DFT results

formula, system, theory, electron work function [eV]
nickel, "(0001)-cut slab, around 10 Å in thickness", DFT (r2SCAN), 4.92